LAK gives C₅H₁₃Cl₃N₂Cd (P2₁, monoclinic) (same cell size and shape as C₅H₁₃Cl₃N₂Zn) a mean electron mass of 1.24 m_e. PBEsol gives HgCd₄STe₄ (Cm, monoclinic) (remark: doubtful: the gap is so narrow that the bands may be inverted) a hole mass (harmonic mean over directions) of 0.073 m_e. r2SCAN gives Zn₂Mg₄STe₅ (P3m1, trigonal) a calculated band gap of 0.0 eV. PBEsol predicts that CuTi₃ (Pm3̄m, cubic) (-0.5% (110) biaxial strain) has a density of states within about 0.2 eV of the Fermi level of 1.663 states/eV per atom, a mean Fermi velocity of 1.644 10⁵ m/s and an energy relative to the unstrained cell of 0.136 meV/atom. SG4 predicts that Sn2BiAsSe2S3 (Cm) (remark: doubtful) has an extinction coefficient at 589 nm of 3.427. r2SCAN predicts that HfAg₃NaTe₄ (P4̄3m, cubic) has an energy of formation of -0.6 eV/atom. PBEsol+D3 predicts that MgGa2SSe3 (P1) (-1% uniaxial strain along [001]) has an energy relative to the unstrained cell of 0.370 meV/atom and a uniaxial stress, positive in tension of -0.513 GPa. HSE06 gives Al₂Ga₃P₃As₂ (R3m, rhombohedral) a calculated band gap of 2.0 eV. r2SCAN predicts that Ni₃Pt₃Ti₂ (Pmmm, orthorhombic) has a lattice constant a of 3.716 Å, a lattice constant b of 3.796 Å, a lattice constant c of 7.563 Å, a density of 13.34 g/cm³, a mean distance to the nearest neighbour of 2.617 Å and a shortest distance from Pt to its first shell of neighbours of 2.601 Å. MACE-MPA-0 (machine-learned potential) gives Pd₂LaGeSb (P4/nmm, tetragonal) (remark: without LO-TO splitting) a top optical phonon of 192 cm-1. r2SCAN predicts that ScGa2AlN4 (Pm) has a lattice constant a of 5.208 Å, a lattice constant b of 3.244 Å, a lattice constant c of 5.637 Å, a density of 4.662 g/cm³, a mean distance to the nearest neighbour of 1.932 Å and a β of the conventional cell of 90.40 °. PET-OMat-S (machine-learned potential) gives In₃Au₃Ni₃Pd (P3m1, trigonal) (-1.6% (0001) biaxial strain) an energy relative to the unstrained cell of 5.568 meV/atom and a mean in-plane stress, positive in tension of -3.165 GPa. DD-r²SCANH predicts that Be2Si2PAs3 (C2) has a calculated band gap of 1.7 eV. HSE06 predicts that monoclinic Cu₂SiS₃ (Cc, monoclinic) has a shortest distance from Cu to its first shell of neighbours of 2.291 Å and a longest distance from Cu to its first shell of neighbours of 2.385 Å. MACE-MPA-0+D3(BJ) (machine-learned potential) gives NbTaAl₂O₈ (P2, monoclinic) a lowest optical phonon at the zone centre (negative if imaginary) of 129.0 cm⁻¹. PBEsol gives Cu₃CoSc₄ (Pmm2, orthorhombic) a density of 5.350 g/cm³, a mean distance to the nearest neighbour of 2.587 Å, a lattice constant a of 3.278 Å, a lattice constant b of 4.221 Å, a lattice constant c of 9.632 Å and a mean distance from the Cu site to its 9 nearest neighbours of 2.700 Å. MGGAC predicts that Sn₃TiSSe₇ (Pm, monoclinic) (-2.4% (001) biaxial strain) has a calculated band gap of 0.0 eV. HSE12s gives Ni₄Ca₄Si₃Ge (R3, rhombohedral) a calculated band gap of 0.0 eV. rev-vdW-DF2 predicts that beta-GaSe (P63/mmc) (+1% uniaxial strain along [11-20]) has an energy relative to the unstrained cell of 0.581 meV/atom and a uniaxial stress, positive in tension of 0.801 GPa. PBEsol predicts that LuHO₂ (P2₁/m, monoclinic) has a density of 8.483 g/cm³, a mean distance to the nearest neighbour of 1.590 Å, a lattice constant a of 4.229 Å, a lattice constant b of 3.519 Å, a lattice constant c of 5.801 Å and a β of the conventional cell of 109.4 °. HSE06 predicts that PdPtSe2O6 (P-1) (-2% uniaxial strain along [001]) has a calculated band gap of 2.5 eV. r2SCAN gives B19 PdTi (uniaxially strained by -3.6% along [100], zero transverse strain) a mean distance to the nearest neighbour of 2.657 Å, a shortest distance from Ti to its first shell of neighbours of 2.657 Å and a longest distance from Ti to its first shell of neighbours of 2.949 Å. HSE06 predicts that Ti₂BaO₅ (C2/m, monoclinic) has a calculated smallest direct gap of 3.884 eV. r2SCAN gives Mo₄Hf₃N₇ (C2/m, monoclinic) a mean distance from the Mo site to its 6 nearest neighbours of 2.258 Å.